DFT results

HSE06 hybrid DFT predicts that AuAgCl₆ (space group P312) (sheared by +2.25% between the [0001] and [11̄00] axes) has a calculated direct gap E_g,dir of 0.928 eV.
PET-MAD-S 1.6 (machine-learned potential) predicts that LiInSSe (space group I2₁2₁2₁) (uniaxial [100] strain of +1.5%) has an atomic volume of 24.6 Å3/atom.
HSE06 hybrid DFT gives BaCd5 (space group P6/mmm) (on the lattice of BaAg5) a calculated band-gap energy of 0.00 eV.
HSE06 hybrid DFT predicts that Y₂LuAlO (space group P4/mmm) (under 10 GPa) has a calculated band-gap energy of 0.00 eV.
r2SCAN meta-GGA predicts that Ba₂AlTaO₆ (space group Fm3̄m) (+1.5% [001] uniaxial strain, lateral dimensions fixed) has an E_strained − E_unstrained of 1.977 meV per atom and a uniaxial stress σ (positive in tension) of 3.699 GPa.
r2SCAN meta-GGA gives MnFePt₂Ni₈ (space group C2/m) an average distance from Mn to its 12 nearest neighbors of 2.593 angstrom and an average distance from Fe to its 12 nearest neighbors of 2.574 angstrom.
PET-MAD-S 1.6 (machine-learned potential) gives ordered CdSe₀.₈Te₀.₂ (space group I4/mmm) a G_H of 29.31 GPa, a Hill-averaged Young's modulus of 75.52 GPa, an elastic stiffness c11 of 97.24 GPa, an elastic stiffness c12 of 44.21 GPa, an elastic stiffness c13 of 37.14 GPa and an elastic stiffness c33 of 103.8 GPa.
r2SCAN meta-GGA predicts that LaYIr2Al (space group C2) has an atomic volume of 21.2 Å3/atom.
DFT-LDA predicts that RuPb₂ (space group I4/mcm) has a calculated band-gap energy of 0.00 eV.
r2SCAN meta-GGA predicts that RbRhTe2 (space group R-3m) has an electron band mass of 0.23 m_0.
BEEF-vdW gives V₄CN (space group P3̄m1) (remark: without LO-TO splitting) an ω_max(Γ) of 681 cm^-1.
WC gives Cs2NaLiTe2 (space group P-4m2) a formation enthalpy of -1.04 eV per atom.